Calculated properties

Pb3Cl5Br (space group Cmc21, #36), at 4.5 GPa by BLYP -> theoretical smallest direct gap 2.969 eV
BiSbSeTe2 (space group Cm, #8) by PBE+D3 -> theoretical smallest direct gap 0.149 eV
WMoO6 (space group P21/m), +2.25% biaxial strain in the (001) plane by HSE06@PBE -> theoretical smallest direct gap 3.998 eV
cerium(IV) germanate (space group C2/c, #15), on the lattice of CeHfO4 by rSCAN -> theoretical smallest direct gap 1.554 eV